Simulation summary

compound; symmetry; functional; volume [Å³ per atom]
BrCeCl2; P21/m, no. 11; r2SCAN+U; 27.9
RbMg2In2Cl7; C2/m; r2SCAN+rVV10; 26.2
RbAcSnS4; P21/m; r2SCAN+rVV10; 30.0
InIr5Nb4; P4/mmm, no. 123; r2SCAN; 16.0
CuGaO4Rh; Imma, no. 74; r2SCAN+U; 10.7
Ca5MnS6; C2/m; r2SCAN; 22.1
Sr2PdZnN; P21/m; r2SCAN; 22.5
Pd3Y3Zn; Cmcm, no. 63; r2SCAN; 21.4